First-principles data

| Crystal | Space group | Method | Remark | Formation energy [eV per atom] | experimental value |
|---|---|---|---|---|---|
| MgSn4Se5 | R-3m | r2SCAN meta-GGA | - | -0.59 | - |
| Cd3S2Se | No. 31 | DFT-LDA | - | -0.62 | - |
| VTa2N3 | No. 155 | MS-PBEl | - | -1.05 | - |
| ordered Ba0.5Sr0.5GaAl | No. 99 | r²SCAN+SOC | - | -0.46 | - |
| K2SrO2 | P-3m1 | WC | doubtful: it includes the strain energy of another functional's geometry | -1.69 | - |
| lead dioxide | No. 62 | DFT (PBEsol) | - | -0.84 | PbO2 (plattnerite, P42/mnm): formation enthalpy = -277.4 kJ/mol (298.15 K) |
| Nb2PtPd3 | Pmm2 | r2SCAN meta-GGA | - | -0.54 | - |
| Ti2N2O | No. 12 | RPA@r²SCAN | - | -1.90 | - |
| IrRhHgGa | No. 216 | PET-OMAD-S (machine-learned potential) | - | -0.07 | - |
| Ta2Ge3 | I4/mmm | r²SCAN+SOC | - | -0.04 | - |
| Nb4CSb2P | No. 164 | PET-OMat-S (machine-learned potential) | - | -0.42 | - |
| KAlSe2 | No. 5 | DFT (PBEsol) | - | -1.08 | - |